Calculated properties

We ran HSE on AgAl2O3Cl (space group Cm) and found that its calculated smallest direct gap is 3.367 eV, its hole mass (harmonic mean over directions) is 1.283 m_e, its shear modulus (Hill average) is 19.55 GPa, its Young's modulus (Hill average) is 53.52 GPa, its Poisson's ratio (Hill average) is 0.369 and its longitudinal speed of sound in a polycrystal is 4.905 km/s.

When Bi2Sb2SSeTe4 (space group Cm) (+2% uniaxial strain along [001]) is calculated with HSE06+D3(BJ), the calculated smallest direct gap is 0.704 eV.